First-principles data

At the MACE-MPA-0 (machine-learned potential) level, cubic potassium hexabromoiridate shows a lowest optical phonon at the zone centre (negative if imaginary) of -26.97 cm⁻¹. At the HISS level, RbMgCrBr6 (P312) shows a theoretical band gap of 3.8 eV. At the r²SCAN level, the (100) surface plane of monoclinic cesium tetrafluoroarsenite (CsAsF4) (No. 5) (film thickness 7.6 Å) shows a surface energy of 0.1 J/m2. At the HSE level, a 2D form of hexagonal SnAt2 (No. 186) (1-layer) shows an electron affinity of 3.7 eV. According to GGA-PBEsol, orthorhombic Hf2TaMoSi2 (No. 31) has a bulk modulus of 191 GPa. At the r²SCAN level, the (11-20) surface of SrLaTeSe (R3m) (4.4 Å film) shows a mean distance to the nearest neighbour of 2.951 Å, a distance between the film's outermost nuclei of 2.904 Å and a shortest distance between two atoms of 2.865 Å. At the rVV10 level, the (100) surface plane of tetragonal YAu2Al2 (No. 139) (film thickness 10.2 Å) shows a work function of 4.5 eV. At the r²SCAN level, the (101) surface plane of tetragonal NiAuSn4 (No. 123) (film thickness 3.7 Å) shows a density of states within about 0.2 eV of the Fermi level of 0.572 states/eV per atom. According to GGA-PBEsol, Sn_Ge (next to 6 Ni and 3 Pd) in trigonal PdNiGe (No. 157) (substituted fraction x = 1/9) has a substitution energy of 1.0 eV. At the r²SCAN level, the (101) surface plane of tetragonal Ba8Mg (No. 139) (film thickness 9.0 Å) shows a mean distance to the nearest neighbour of 3.982 Å, a distance between the film's outermost nuclei of 7.739 Å and a shortest distance between two atoms of 3.734 Å. At the GGA-PBEsol level, Te substituting for In in rock-salt InP (Fm-3m) (1 in 27) shows a substitution energy of 0.4 eV. According to PET-OMat-S (machine-learned potential), Cu substituting for Cr in TiCr2 (Fd-3m) (1 in 16) has a substitution energy of 0.8 eV.